Computed values

[r²SCAN] non-crystalline In–Ga–Zn oxide with [In]:[Ga]:[Zn] = 1:2:1, In atom (bonded to 5 O; 3.82 Å from the defect) at an O vacancy (charge +2; the missing O was bonded to 2 Ga and 1 Zn; nearest metals Zn at 2.1 Å, Ga at 2.3 Å, Ga at 2.9 Å, Ga at 3.0 Å and Zn at 3.7 Å) (remark: not checked against measurements; a learned potential made the glass; without the cell's charged background, about 0.2 eV higher per unit of positive charge; with the core hole its sign may differ): initial-state indium 1s core-electron binding energy minus its mean value in the film without defects = 0.11 eV, change in the atom's initial-state In 1s binding energy on introducing the defect = 0.00 eV
[r²SCAN] non-crystalline In–Ga–Zn oxide with [In]:[Ga]:[Zn] = 1:4:1, In atom (bonded to 6 O; to 5 O without the defect; 3.77 Å from the defect) at interstitial H (charge -1; as H on metal; nearest metals Ga at 1.8 Å, In at 1.9 Å, Ga at 2.8 Å, Ga at 3.0 Å and Zn at 3.2 Å) (remark: not checked against measurements; a learned potential made the glass; usually not the lowest form at this charge; without the cell's charged background, about 0.2 eV higher per unit of positive charge; with the core hole its sign may differ): initial-state indium 1s core-electron binding energy minus its mean value in the film without defects = 0.04 eV, change in the atom's initial-state In 1s binding energy on introducing the defect = -0.39 eV
[r²SCAN] non-crystalline In₂O₃, In atom (bonded to 5 O; 2.45 Å from the defect) at an O vacancy (charge 0; the missing O was bonded to 4 In; nearest metals In at 1.9 Å, In at 2.0 Å, In at 2.4 Å, In at 2.5 Å and In at 3.6 Å) (remark: not checked against measurements; a learned potential made the glass; it may ionize in a larger cell; with the core hole its sign may differ): initial-state indium 1s core-electron binding energy minus its mean value in the film without defects = 0.51 eV, change in the atom's initial-state In 1s binding energy on introducing the defect = 0.25 eV
[r²SCAN] non-crystalline In–Ga–Zn oxide with [In]:[Ga]:[Zn] = 5:1:3, In atom (neighbours O at 2.18, 2.19, 2.19, 2.21 and 2.23 Å; H at 1.96 Å; nearest metal In at 3.05 Å; 1.96 Å from the defect) at interstitial H (charge -1; as H on metal; nearest metals In at 2.0 Å, In at 2.0 Å, Zn at 2.6 Å, Zn at 3.0 Å and Ga at 3.2 Å) (remark: not checked against measurements; a learned potential made the glass; usually not the lowest form at this charge; without the cell's charged background, about 0.2 eV higher per unit of positive charge; with the core hole its sign may differ): initial-state indium 1s core-electron binding energy minus its mean value in the film without defects = 0.20 eV, change in the atom's initial-state In 1s binding energy on introducing the defect = -0.12 eV
[r²SCAN] non-crystalline In–Ga–Zn oxide with [In]:[Ga]:[Zn] = 3:1:1, In atom (bonded to 5 O; 3.74 Å from the defect) at interstitial H (charge -1; as a hydroxyl; nearest metals Zn at 2.6 Å, In at 2.9 Å, In at 2.9 Å, Ga at 3.0 Å and In at 3.1 Å) (remark: not checked against measurements; a learned potential made the glass; it may ionize in a larger cell; metals trap two of the electrons, and in HSE06 such forms are almost never as stable as charge +1; without the cell's charged background, about 0.2 eV higher per unit of positive charge; with the core hole its sign may differ): initial-state indium 1s core-electron binding energy minus its mean value in the film without defects = 0.16 eV, change in the atom's initial-state In 1s binding energy on introducing the defect = -0.09 eV
[r²SCAN] a-InZnO (In:Zn = 2:1), In atom (bonded to 5 O and 1 H; to 6 O without the defect; 1.95 Å from the defect) at an O vacancy holding one H (charge +1; as H on metal; the missing O was bonded to 3 In; nearest metals In at 2.1 Å, In at 2.2 Å, In at 2.5 Å, Zn at 3.1 Å and Zn at 3.1 Å) (remark: not checked against measurements; a learned potential made the glass; without the cell's charged background, about 0.2 eV higher per unit of positive charge; with the core hole its sign may differ): initial-state indium 1s core-electron binding energy minus its mean value in the film without defects = 0.76 eV, change in the atom's initial-state In 1s binding energy on introducing the defect = 0.45 eV
[r²SCAN] a-InGaO (In:Ga = 1:1), In atom (with a share of the trapped electrons; neighbours O at 2.04, 2.17, 2.22 and 2.44 Å; nearest metal Ga at 2.79 Å; 1.78 Å from the defect) at an O vacancy with one H 4.3 Å away (charge -1; as H on metal; the missing O was bonded to 1 In and 2 Ga; the metals nearest to the vacant site are Ga at 1.6 Å, Ga at 1.7 Å, In at 1.8 Å, Ga at 2.7 Å and Ga at 4.2 Å) (remark: not checked against measurements; a learned potential made the glass; metals trap two of the electrons, and in HSE06 such forms are almost never as stable as charge +1; without the cell's charged background, about 0.2 eV higher per unit of positive charge; with the core hole its sign may differ): initial-state indium 1s core-electron binding energy minus its mean value in the film without defects = 0.08 eV, change in the atom's initial-state In 1s binding energy on introducing the defect = 0.09 eV
[r²SCAN] amorphous In-Ga-Zn oxide (In:Ga:Zn = 2:1:2), In atom (bonded to 6 O; 3.83 Å from the defect) at two interstitial H from a split H2 (charge 0; as one H on metal and a hydroxyl; the metals nearest to either H are In at 1.9 Å, Zn at 2.4 Å, Zn at 2.4 Å, Zn at 2.5 Å and Zn at 2.5 Å) (remark: not checked against measurements; a learned potential made the glass; with the core hole its sign may differ): initial-state indium 1s core-electron binding energy minus its mean value in the film without defects = -0.48 eV, change in the atom's initial-state In 1s binding energy on introducing the defect = 0.03 eV
[r²SCAN] non-crystalline In–Ga–Zn oxide with [In]:[Ga]:[Zn] = 3:2:1, In atom (with a share of the trapped electrons; neighbours O at 2.10, 2.16 and 2.29 Å; nearest metal In at 2.99 Å; 2.49 Å from the defect) at interstitial H (charge -1; as a hydroxyl; nearest metals In at 2.5 Å, In at 2.6 Å, Ga at 2.6 Å, In at 2.6 Å and In at 2.8 Å) (remark: not checked against measurements; a learned potential made the glass; it may ionize in a larger cell; metals trap two of the electrons, and in HSE06 such forms are almost never as stable as charge +1; without the cell's charged background, about 0.2 eV higher per unit of positive charge; with the core hole its sign may differ): initial-state indium 1s core-electron binding energy minus its mean value in the film without defects = 0.35 eV, change in the atom's initial-state In 1s binding energy on introducing the defect = 0.11 eV
[r²SCAN] non-crystalline In–Ga–Zn oxide with [In]:[Ga]:[Zn] = 5:1:6, In atom (bonded to 5 O; 3.97 Å from the defect) at interstitial H (charge -1; as a hydroxyl; nearest metals Zn at 2.4 Å, Zn at 2.4 Å, In at 2.6 Å, In at 2.7 Å and Ga at 3.1 Å) (remark: not checked against measurements; a learned potential made the glass; it may ionize in a larger cell; metals trap two of the electrons, and in HSE06 such forms are almost never as stable as charge +1; without the cell's charged background, about 0.2 eV higher per unit of positive charge; with the core hole its sign may differ): initial-state indium 1s core-electron binding energy minus its mean value in the film without defects = 0.38 eV, change in the atom's initial-state In 1s binding energy on introducing the defect = -0.13 eV
[r²SCAN] non-crystalline InGaZnO₄, In atom (with a share of the trapped electrons; neighbours O at 2.12, 2.13, 2.21 and 2.27 Å; nearest metal In at 2.83 Å; 1.78 Å from the defect) at an O vacancy with one H 3.5 Å away (charge -1; as H on metal; the missing O was bonded to 3 In and 1 Ga; the metals nearest to the vacant site are In at 1.6 Å, In at 1.8 Å, In at 2.2 Å, Zn at 3.5 Å and Ga at 3.6 Å) (remark: not checked against measurements; a learned potential made the glass; metals trap two of the electrons, and in HSE06 such forms are almost never as stable as charge +1; without the cell's charged background, about 0.2 eV higher per unit of positive charge; with the core hole its sign may differ): initial-state indium 1s core-electron binding energy minus its mean value in the film without defects = 0.43 eV, change in the atom's initial-state In 1s binding energy on introducing the defect = 0.34 eV
[r²SCAN] amorphous In-Ga oxide (In:Ga = 2:1), In atom (bonded to 5 O; 3.48 Å from the defect) at interstitial H (charge -1; as H on metal; nearest metals Ga at 1.6 Å, In at 2.1 Å, Ga at 3.0 Å, Ga at 3.1 Å and Ga at 3.4 Å) (remark: not checked against measurements; a learned potential made the glass; usually not the lowest form at this charge; without the cell's charged background, about 0.2 eV higher per unit of positive charge; with the core hole its sign may differ): initial-state indium 1s core-electron binding energy minus its mean value in the film without defects = -0.07 eV, change in the atom's initial-state In 1s binding energy on introducing the defect = 0.01 eV
[r²SCAN] a-InZnO (In:Zn = 5:1), In atom (bonded to 6 O; 2.76 Å from the defect) at an O vacancy holding two H (charge +2; as one H on metal and a hydroxyl; the missing O was bonded to 2 In and 1 Zn; nearest metals Zn at 1.8 Å, In at 2.2 Å, In at 2.5 Å, In at 3.4 Å and In at 3.4 Å) (remark: not checked against measurements; a learned potential made the glass; without the cell's charged background, about 0.2 eV higher per unit of positive charge; with the core hole its sign may differ): initial-state indium 1s core-electron binding energy minus its mean value in the film without defects = -0.50 eV, change in the atom's initial-state In 1s binding energy on introducing the defect = 0.17 eV
[r²SCAN] non-crystalline In–Ga–Zn oxide with [In]:[Ga]:[Zn] = 2:3:1, In atom (bonded to 7 O; to 6 O without the defect; 3.79 Å from the defect) at interstitial H (charge -1; as H on metal; nearest metals In at 1.9 Å, In at 1.9 Å, In at 2.8 Å, Ga at 3.0 Å and Ga at 3.1 Å) (remark: not checked against measurements; a learned potential made the glass; usually not the lowest form at this charge; includes a lasting rearrangement of the glass; without the cell's charged background, about 0.2 eV higher per unit of positive charge; with the core hole its sign may differ): initial-state indium 1s core-electron binding energy minus its mean value in the film without defects = 0.00 eV, change in the atom's initial-state In 1s binding energy on introducing the defect = -0.03 eV
[r²SCAN] a-InZnO (In:Zn = 1:1), In atom (bonded to 6 O; 3.82 Å from the defect) at an O vacancy holding two H (charge +2; as one H on metal and a hydroxyl; the missing O was bonded to 2 In and 2 Zn; nearest metals Zn at 1.9 Å, In at 2.1 Å, Zn at 2.6 Å, In at 3.0 Å and In at 3.6 Å) (remark: not checked against measurements; a learned potential made the glass; without the cell's charged background, about 0.2 eV higher per unit of positive charge; with the core hole its sign may differ): initial-state indium 1s core-electron binding energy minus its mean value in the film without defects = 0.24 eV, change in the atom's initial-state In 1s binding energy on introducing the defect = 0.00 eV
[r²SCAN] a-InZnO (In:Zn = 1:2), In atom (neighbours O at 2.08, 2.12, 2.14 and 2.18 Å; H at 1.87 Å; nearest metal In at 3.10 Å; 1.87 Å from the defect) at an O vacancy holding two H (charge +2; as one H on metal and a hydroxyl; the missing O was bonded to 2 In and 2 Zn; nearest metals In at 2.1 Å, Zn at 2.1 Å, Zn at 2.4 Å, In at 2.8 Å and Zn at 3.0 Å) (remark: not checked against measurements; a learned potential made the glass; without the cell's charged background, about 0.2 eV higher per unit of positive charge; with the core hole its sign may differ): initial-state indium 1s core-electron binding energy minus its mean value in the film without defects = 0.17 eV, change in the atom's initial-state In 1s binding energy on introducing the defect = 0.38 eV
[r²SCAN] non-crystalline In–Ga–Zn oxide with [In]:[Ga]:[Zn] = 2:1:1, In atom (bonded to 5 O and 1 H; to 6 O without the defect; 2.26 Å from the defect) at an O vacancy with one H 2.1 Å away (charge -1; as H on metal; the missing O was bonded to 2 Ga and 1 Zn; the metals nearest to the vacant site are Ga at 1.6 Å, Zn at 1.9 Å, Ga at 1.9 Å, Ga at 2.7 Å and Zn at 3.4 Å) (remark: not checked against measurements; a learned potential made the glass; it may ionize in a larger cell; metals trap two of the electrons, and in HSE06 such forms are almost never as stable as charge +1; without the cell's charged background, about 0.2 eV higher per unit of positive charge; with the core hole its sign may differ): initial-state indium 1s core-electron binding energy minus its mean value in the film without defects = 0.44 eV, change in the atom's initial-state In 1s binding energy on introducing the defect = 0.19 eV
[r²SCAN] amorphous In-Ga oxide (In:Ga = 3:1), In atom (with a share of the trapped electrons; neighbours O at 2.06, 2.08, 2.20 and 2.24 Å; nearest metal In at 3.01 Å; 1.96 Å from the defect) at an O vacancy (charge 0; the missing O was bonded to 3 In and 1 Ga; nearest metals In at 1.7 Å, In at 2.0 Å, Ga at 2.4 Å, In at 2.7 Å and In at 3.6 Å) (remark: not checked against measurements; a learned potential made the glass; with the core hole its sign may differ): initial-state indium 1s core-electron binding energy minus its mean value in the film without defects = 0.08 eV, change in the atom's initial-state In 1s binding energy on introducing the defect = 0.35 eV
[r²SCAN] non-crystalline In–Ga–Zn oxide with [In]:[Ga]:[Zn] = 1:3:6, In atom (bonded to 5 O; 3.73 Å from the defect) at an O vacancy with one H 4.0 Å away (charge -1; as H on metal; the missing O was bonded to 2 Ga and 2 Zn; the metals nearest to the vacant site are Ga at 1.3 Å, Zn at 1.8 Å, Zn at 2.0 Å, Zn at 3.1 Å and Ga at 3.6 Å) (remark: not checked against measurements; a learned potential made the glass; metals trap two of the electrons, and in HSE06 such forms are almost never as stable as charge +1; includes a lasting rearrangement of the glass; without the cell's charged background, about 0.2 eV higher per unit of positive charge; with the core hole its sign may differ): initial-state indium 1s core-electron binding energy minus its mean value in the film without defects = 0.15 eV, change in the atom's initial-state In 1s binding energy on introducing the defect = 0.10 eV
[r²SCAN] non-crystalline In–Ga–Zn oxide with [In]:[Ga]:[Zn] = 2:1:3, In atom (with a share of the trapped electrons; neighbours O at 2.17, 2.24, 2.27, 2.28 and 2.42 Å; nearest metal Zn at 2.87 Å; 4.22 Å from the defect) at interstitial H (charge -1; as a hydroxyl; nearest metals Zn at 2.3 Å, Zn at 2.4 Å, Ga at 2.7 Å, Zn at 2.9 Å and Ga at 3.0 Å) (remark: not checked against measurements; a learned potential made the glass; it may ionize in a larger cell; metals trap two of the electrons, and in HSE06 such forms are almost never as stable as charge +1; without the cell's charged background, about 0.2 eV higher per unit of positive charge; with the core hole its sign may differ): initial-state indium 1s core-electron binding energy minus its mean value in the film without defects = -0.04 eV, change in the atom's initial-state In 1s binding energy on introducing the defect = 0.31 eV
[r²SCAN] amorphous In-Ga-Zn oxide (In:Ga:Zn = 10:1:1), In atom (bonded to 5 O; 3.86 Å from the defect) at an O vacancy holding two H (charge 0; as two H on metals; the missing O was bonded to 2 Ga and 1 Zn; nearest metals Ga at 1.6 Å, Ga at 2.1 Å, Zn at 2.1 Å, Ga at 3.2 Å and In at 3.5 Å) (remark: not checked against measurements; a learned potential made the glass; includes a lasting rearrangement of the glass; with the core hole its sign may differ): initial-state indium 1s core-electron binding energy minus its mean value in the film without defects = 0.08 eV, change in the atom's initial-state In 1s binding energy on introducing the defect = -0.40 eV
[r²SCAN] non-crystalline In–Ga–Zn oxide with [In]:[Ga]:[Zn] = 4:1:1, In atom (bonded to 6 O; 2.83 Å from the defect) at interstitial H (charge -1; as a hydroxyl; nearest metals Zn at 2.4 Å, In at 2.5 Å, Zn at 2.7 Å, In at 2.8 Å and In at 3.0 Å) (remark: not checked against measurements; a learned potential made the glass; it may ionize in a larger cell; metals trap two of the electrons, and in HSE06 such forms are almost never as stable as charge +1; without the cell's charged background, about 0.2 eV higher per unit of positive charge; with the core hole its sign may differ): initial-state indium 1s core-electron binding energy minus its mean value in the film without defects = 0.16 eV, change in the atom's initial-state In 1s binding energy on introducing the defect = 0.21 eV
[r²SCAN] a-InZnO (In:Zn = 1:3), In atom (bonded to 5 O; 3.29 Å from the defect) at an O vacancy holding two H (charge +2; as one H on metal and a hydroxyl; the missing O was bonded to 1 In and 3 Zn; nearest metals In at 1.9 Å, Zn at 2.2 Å, Zn at 2.2 Å, Zn at 2.3 Å and In at 3.3 Å) (remark: not checked against measurements; a learned potential made the glass; without the cell's charged background, about 0.2 eV higher per unit of positive charge; with the core hole its sign may differ): initial-state indium 1s core-electron binding energy minus its mean value in the film without defects = 0.27 eV, change in the atom's initial-state In 1s binding energy on introducing the defect = 0.13 eV
[r²SCAN] non-crystalline In–Ga–Zn oxide with [In]:[Ga]:[Zn] = 3:1:2, In atom (bonded to 6 O; to 5 O without the defect; 3.57 Å from the defect) at interstitial H (charge -1; as H on metal; nearest metals In at 1.9 Å, In at 2.0 Å, Zn at 2.3 Å, Zn at 2.8 Å and In at 3.2 Å) (remark: not checked against measurements; a learned potential made the glass; usually not the lowest form at this charge; without the cell's charged background, about 0.2 eV higher per unit of positive charge; with the core hole its sign may differ): initial-state indium 1s core-electron binding energy minus its mean value in the film without defects = 0.14 eV, change in the atom's initial-state In 1s binding energy on introducing the defect = -0.07 eV